DFT results

1. Hf3CuC (space group Cmcm), (110) surface, 6.3 Å film: HSE12 (remark: doubtful: it includes the strain energy of another functional's geometry) surface formation energy 2.4 J/m2
2. Ag1 In4 Rh5(101) slab (space group P4/mmm, tetragonal), 6.2 Å thick: r2SCAN+D3(BJ)-ATM surface formation energy 2.1 J/m2
3. Al1 In3 N5 Sc1(100) slab (space group Imm2, orthorhombic), 3.4 Å thick: DFT-r2SCAN surface formation energy 1.1 J/m2
4. Cu2 Y1 Zn1(100) slab (space group Pnma, orthorhombic), 3.4 Å thick: MACE-MPA-0 (machine-learned potential) surface formation energy 1.3 J/m2
5. Mo1 Ti4(101) slab (space group I4/m, tetragonal), 8.7 Å thick: DFT-PBEsol surface formation energy 2.3 J/m2
6. Hg1 Se2 Te1 Zn2(11-20) slab (space group P3m1, trigonal), 4.2 Å thick: DFT-r2SCAN surface formation energy 0.2 J/m2
7. Hf1 In2(010) slab (space group Cmmm, orthorhombic), 20.2 Å thick: PET-OMat-S (machine-learned potential) surface formation energy 1.0 J/m2
8. Li2 O3 Ta1(010) slab (space group C2/m, monoclinic), 4.4 Å thick: LAK (remark: doubtful: it includes the strain energy of another functional's geometry) surface formation energy 2.0 J/m2
9. Ga1 La2 Rh1(010) slab (space group P21/m, monoclinic), 3.9 Å thick: DFT-PBEsol surface formation energy 1.0 J/m2
10. BaIr2 (space group P4332), (001) surface, 5.0 Å film: DFT-HSE06 (remark: doubtful: it includes the strain energy of another functional's geometry) surface formation energy 1.3 J/m2
11. K2NiO2 (space group I4/mmm), (110) surface, 8.3 Å film: HISS (remark: doubtful: it includes the strain energy of another functional's geometry) surface formation energy 0.2 J/m2
12. Ba1 Co1 O5 Ta1(010) slab (space group C2/c, monoclinic), 9.5 Å thick: MACE-MPA-0 (machine-learned potential) surface formation energy 1.4 J/m2
13. Co2NiAl (space group R3m), (11-20) surface, 6.4 Å film: MEAM (force field) surface formation energy 1.7 J/m2
14. In8 Sn3(110) slab (space group C2/m, monoclinic), 4.3 Å thick: HISS (remark: doubtful: it includes the strain energy of another functional's geometry) surface formation energy 0.5 J/m2
15. Sc2InAlN4 (space group P4mm), (110) surface, 8.9 Å film: DFT-PBEsol surface formation energy 1.0 J/m2
16. YBiO4 (space group C2/c), (010) surface, 5.5 Å film: DFT-r2SCAN surface formation energy 1.4 J/m2